According to r2SCAN meta-GGA, the Sc-Co-Al compound ScCoAl5 (space group P4/mmm) has a root-mean-square displacement of Sc along one axis at 0 K of 0.041 Å, a root-mean-square displacement of Co along one axis at 0 K of 0.038 Å and a root-mean-square displacement of Al along one axis at 0 K of 0.051 Å.